Computed values

## orthorhombic O16SnTl3V4 (space group Pmm2, orthorhombic)
r²SCAN results
atomic volume: 12.8 A^3/atom

## (010) orthorhombic GeO2 surface (space group Pnma, orthorhombic)
r²SCAN results
specific surface energy: 0.63 J m-2

## monoclinic Se6TaV2Zr (space group P2_1, monoclinic)
r2SCAN+rVV10 results
atomic volume: 20.6 A^3/atom

## monoclinic Al2GaO6Sc (space group Cm, monoclinic)
G0W0 from r2SCAN, before the exciton results
calculated G0W0 band gap without excitonic effects: 6.72 eV

## hexagonal B2Fe8MgTh (space group P6/mmm, hexagonal)
r²SCAN results
density: 7.64 g/cm3
energy relative to competing phases: 67 meV/atom
cohesive energy (E_coh): 4.86 eV per atom
N(E_F): 0.50 per eV per atom

## cubic Cr4CH3 (space group Pm-3m, cubic)
OFR2 results
magnetic moment: 0.02 μB/atom

## tetragonal HgI6W (space group P4_2/mcm, tetragonal)
r2SCAN+rVV10 results
largest atomic magnetic moment: 1.41 μB
magnetisation μ_0M: 0.00 T
energy of the lowest non-ferromagnetic order relative to the ferromagnetic state: -43 meV per magnetic atom

## (121) orthorhombic BFe2Mn surface (space group Pnma, orthorhombic)
PBEsol results
specific surface energy: 3.30 J m-2

## Cu4WO5 (space group Cmc21)
r²SCAN results
atomic volume: 13.1 A^3/atom

## orthorhombic Cd2Ga3P3Se2 (space group Pca2_1, orthorhombic)
r2SCAN+rVV10 results
magnetic moment: 0.00 μB/atom

## SnMo3SiN5 (space group P2/m)
r2SCAN+rVV10 results
formation energy per atom: -0.70 eV per atom

## tetragonal C5Co2CuTi5 (space group P4/mmm, tetragonal)
r²SCAN results
largest atomic magnetic moment: 1.75 μB
magnetisation μ_0M: 0.00 T
modulus of the electron spin polarization P(E_F): 0.00 %
energy of the lowest non-ferromagnetic order relative to the ferromagnetic state: -12 meV per magnetic atom

## Sr5Sn2Ge (space group I4/mcm)
r²SCAN results
formation energy per atom: -0.67 eV per atom

## trigonal CuNiSi2 (space group P-3m1, trigonal)
r²SCAN results
formation energy per atom: -0.16 eV per atom

## (010) orthorhombic Ba2MgSe4 surface (space group C222, orthorhombic)
r2SCAN+rVV10 results
specific surface energy: 0.38 J m-2

## monoclinic Cr2Ge3O10 (space group Cm, monoclinic)
r2SCAN+rVV10 results
compression modulus: 257 GPa

## orthorhombic Ga2N4SnZn (space group Pmn2_1, orthorhombic)
r²SCAN results
calculated band gap: 1.24 eV

## MnIrAl (space group I4/mmm)
r²SCAN results
shear elastic modulus: 91 GPa
Young's modulus E: 230 GPa

## monoclinic Ca2O8P2Pd (space group C2/m, monoclinic)
HSE06 results
calculated lowest direct bandgap: 3.68 eV

## RbAg(NO3)F (space group P-6m2)
QSGW with the vertex results
bandgap E_g (QSGW + vertex): 5.62 eV
smallest direct gap in vertex-corrected quasiparticle self-consistent GW: 6.31 eV

## orthorhombic Mn3O8Si (space group Immm, orthorhombic)
r2SCAN+U results
magnetic moment: 0.00 μB/atom

## rhombohedral AcAgPo2 (space group R-3m, rhombohedral)
r2SCAN+rVV10 results
density: 8.90 g/cm3
energy relative to competing phases: 196 meV/atom
cohesive energy (E_coh): 3.84 eV per atom

## trigonal AlMn12Nb2Sn2Ti7 (space group P-3m1, trigonal)
r²SCAN results
formation energy per atom: -0.13 eV per atom

## monoclinic O5SnW (space group P2_1/c, monoclinic)
r2SCAN+rVV10 results
atomic volume: 11.8 A^3/atom